Computed values

clean (110) surface of tungsten, reaction Si(OH)(OtBu)3 → Si(OH)(OtBu)2* + OtBu* (Si(OH)(OtBu)3 = tris(tert-butoxy)(hydroxy)silane) at a full inhibitor layer of (dimethylamino)trimethylsilane (bound by SiMe3(NMe2) → SiC5H14N* + ½ H2; 2.0 per nm²), less one molecule per cell,, surface cell area 1.48 nm² by r²SCAN+rVV10 (remark: an unconfirmed saddle) -> reacting Si···O separation at the transition state 2.26 Å, reacting Si···W separation at the transition state 2.77 Å, reacting O···W separation at the transition state 2.17 Å